According to LDA, a neutral Pb interstitial in Ag5SnPbO6 in P312 (26-atom cell, from the pure elements) (remark: doubtful: it includes the strain energy of another functional's geometry) has an E_form of 0.45 eV.
At the PBE level, the trigonal Nb₂CN(11-20) surface in P3m1 (film thickness 5.0 Å) shows a density of states N(E) averaged over approximately EF ± 0.2 eV of 0.379 states/eV per atom.
According to PBE, monoclinic AlIn₂PAs₂ in Cm has a longitudinal sound speed in the polycrystalline material of 4.670 km s⁻¹, an aggregate shear-wave velocity VS of 2.622 km s⁻¹ and a Debye temperature from elastic wave velocities of 292.0 K.
According to PBEsol, Ta3VO8 in C222 (remark: doubtful) has a density of states N(E) averaged over approximately EF ± 0.4 eV of 0.302 states/eV per atom.
At the PBEsol level, orthorhombic Nb₂Ta₂HfC₅ in Imm2 shows a volume per atom of 11.2 Å^3/atom.
At the PBE level, a neutral Mg vacancy in Mg4AlNbO8 in I-4 (28-atom cell) shows a net magnetic moment of the simulation cell (spin only) of 2 Bohr magnetons and a largest single-site spin moment (m_max) of 0.592 Bohr magnetons.
At the optB88-vdW level, the (010) surface of WMo in Cmmm (13.5 Å film) shows a work function of 4.50 eV.
According to MACE-MPA-0 (machine-learned potential), the (11-20) surface of TiAl in P-6m2 (8.5 Å film) has a γ_surf of 1.56 J/m^2.